Calculated properties

Crystal; Symmetry; Theory; Result
ZnBeAlPN4; No. 14; DD-r2SCANH with spin-orbit coupling; DD-r²SCANH direct–fundamental gap difference Eg,dir − Eg 0.34 eV
Ti4Ru3Pt; Pmmm; r2SCAN; bulk modulus 222 GPa
BaGeO3; P21; r2SCAN; "mean surface energy of the equilibrium morphology 0.61 J/m^2; fraction of the Wulff shape covered by the predominant {hkl} family 46 %; equilibrium morphology flatness 1.72"
Th2ZrO6; No. 164; r2SCAN; magnetic moment per atom 0.00 μ_B/atom